When AuSi (Immm) is calculated with HSE06, the calculated VBM–CBM gap is 0.00 eV. We ran HSE06 on Pt2Au (I4/mmm, No. 139) and found that its calculated VBM–CBM gap is 0.00 eV. When ScZrGe2As2 (P4mm, No. 99) is calculated with HSE12s, the calculated VBM–CBM gap is 0.00 eV. We ran WC on Li2PtSb (F-43m, No. 216) and found that its calculated VBM–CBM gap is 0.00 eV. We ran HSE06+D3(BJ) on Bi3AlS6 (R3m) and found that its calculated VBM–CBM gap is 1.58 eV. We ran r2SCAN on TiTaMoAl (Cmm2, No. 35) and found that its calculated VBM–CBM gap is 0.00 eV. We ran LDA on LuCu4In (F-43m, No. 216) and found that its calculated VBM–CBM gap is 0.00 eV. When Al3BN2P2 (P-4m2, No. 115) is calculated with GW (G0W0@PBE), the calculated VBM–CBM gap is 1.14 eV.